First-principles data

Crystal	Space group	Case	Method	Wavenumber below which vibrational modes carry 50% of the heat current [cm^-1]	Wavenumber below which vibrational modes carry 90% of the heat current [cm^-1]
tetragonal Sn2Ni2BaO7	I4/mmm, no. 139	temperature: 300 K	r2SCAN+U	89	249
low cordierite Al4Mg2Si5O18	-	temperature: 300 K	DFT (r2SCAN)	65	204
MnP2O7	P21	at 300 K	r2SCAN+U	76	257
Nb2NiRuSn2	I-42d	at 300 K	DFT (r2SCAN)	68	162
cubic GaNiTa	F-43m, no. 216	temperature: 600 K	DFT (r2SCAN)	59	124
orthorhombic Sc5Ge4	Pnma, no. 62	temperature: 600 K	DFT (r2SCAN)	61	138
chalcopyrite ZnSiAs2	I-42d	at 600 K	DFT (r2SCAN)	50	118
orthorhombic V2CuBaO7	Pnma, no. 62	temperature: 600 K	DFT (r2SCAN)	57	337